DFT results

formula  space group  case  functional  remark  result
gas-phase DEA pathway of Mo(OH)2 with Mo(OH)⁻ as the ionic fragment and OH as the neutral fragment  -  -  r2SCAN-D4//ωB97X-D3(BJ)  not checked against measurements  thermochemical threshold energy at 0 K 3.70 eV
a-InGaZnO4 (cooling rate 3 K/ps)  -  In atom (bonded to 5 O; 3.20 Å from the defect) at an O vacancy (charge 0; the missing O was bonded to 1 In and 2 Ga; nearest metals Ga at 1.5 Å, Ga at 1.7 Å, In at 2.4 Å, In at 3.2 Å and Ga at 3.6 Å)  r²SCAN  such values missed their lab check, which had only other elements; a learned potential made the glass  quadrupole coupling C_Q of ¹¹⁵In -171 MHz; field-gradient asymmetry η 0.77
solid Ti(C8H11)Br3 (C8H11 has SMILES Cc1cc[c-](C)c1C)  -  molecular crystal, space group P-1, 2 formula units per primitive cell  rev-vdW-DF2  -  mean Ti-Br bond length 2.402 Å; mean Ti-C bond length 2.359 Å; shortest intermolecular C-C contact 3.43 Å; shortest intermolecular Br-C contact 3.55 Å; shortest intermolecular H-H contact 2.32 Å
SiH2Br2* → SiH2Br* + Br* on the Si-terminated tetragonal WSi2(112) surface  -  -  rev-vdW-DF2  not checked against measurements  reaction energy (each species adsorbed separately) -1.35 eV
GaAs  -  titanium-on-gallium substitution, defects of charge +1 at 1 × 10²⁰ cm⁻³, no scattering by free electrons or holes  HSE06 (partly with r2SCAN force constants) + T-matrix and Boltzmann transport  the same calculation in r2SCAN missed its lab check on dopants that give free carriers; the defect's scattering is probably a little low; from a small supercell, whose images affect the defect strongly  lattice thermal conductivity at 200 K 40.7 W/(m K); lattice thermal conductivity at 400 K 23.0 W/(m K); lattice thermal conductivity at 600 K 16.0 W/(m K)
monoclinic HfO2  P21/c  Al on Hf's site next to a vacancy of O, charge 0, spin 1/2, on the O site with 3 Hf at a mean 2.08 Å, about C1 symmetry, nucleus: O with 1 Al at 1.84 Å and 2 Hf at 2.04 to 2.14 Å, 4.02 Å from the atom with the most spin  HSE06  -  principal ¹⁷O hyperfine value (smallest in size) -9.80 MHz; principal ¹⁷O hyperfine value (middle in size) -9.85 MHz; principal ¹⁷O hyperfine value (largest in size) -14.2 MHz; core-polarization part of the isotropic ¹⁷O hyperfine coupling 0.88 MHz
polar orthorhombic (Pca21) HfO2 with Si on 6.25% of the cation sites  -  clamped to the polar phase's (111) plane at +1% biaxial strain, in its own lowest orientation, one quasi-random Hf30Si2O64 cell  HSE06 on r2SCAN+rVV10 geometries  not checked against measurements  calculated band gap (counting any defect levels) 6.08 eV
Ir(111) with adsorbed cyclo-C(CH2CH3)CH2CH2CH2CH  -  -  detailed balance with unit sticking on r2SCAN+rVV10//rev-vdW-DF2  the same calculation in rev-vdW-DF2 missed its lab check on binding energies  log10 of the desorption rate constant in s⁻¹ (200 °C) -0.8; log10 of the desorption rate constant in s⁻¹ (300 °C) 2.6; log10 of the desorption rate constant in s⁻¹ (400 °C) 4.9